tetragonal TiTaMnFe (P4mm) by r2SCAN => resistivity–mean free path product along the worst axis 34.5 ×10⁻¹⁶ Ω m², degree of spin polarization of the current -5 %
orthorhombic PdRhTe (Pnma) by r2SCAN => resistivity–mean free path product along the worst axis 19.9 ×10⁻¹⁶ Ω m²
tetragonal Sr2Ir4Sn3Sb (P-4m2) by r2SCAN => resistivity–mean free path product along the worst axis 54.7 ×10⁻¹⁶ Ω m²
monoclinic ordered Hf0.5Zr0.5Au3 (C2/m) by r2SCAN => resistivity–mean free path product along the worst axis 16.7 ×10⁻¹⁶ Ω m²
monoclinic Fe3Pd2Pt2 (C2/m) by r2SCAN => resistivity–mean free path product along the worst axis 16.1 ×10⁻¹⁶ Ω m², degree of spin polarization of the current 53 %
Y5TiN6 (C2/m) by r2SCAN => resistivity–mean free path product along the worst axis 30.1 ×10⁻¹⁶ Ω m²
tetragonal Sc2AuSi2 (P4/mbm) by r2SCAN => resistivity–mean free path product along the worst axis 18.0 ×10⁻¹⁶ Ω m²
tetragonal Y4Mg3 (I4/mmm) by r2SCAN => resistivity–mean free path product along the worst axis 44.4 ×10⁻¹⁶ Ω m², degree of spin polarization of the current -9 %
tetragonal LaZnGaAl2 (I-4m2) by r2SCAN => resistivity–mean free path product along the worst axis 41.1 ×10⁻¹⁶ Ω m²
Sr3Mg2Zn9 (Immm) by r2SCAN => resistivity–mean free path product along the worst axis 25.9 ×10⁻¹⁶ Ω m²
tetragonal BaInGa3 (I4mm) by r2SCAN => resistivity–mean free path product along the worst axis 31.4 ×10⁻¹⁶ Ω m²
hexagonal SrZnSn (P6_3/mmc) by r2SCAN => resistivity–mean free path product along the worst axis 201 ×10⁻¹⁶ Ω m²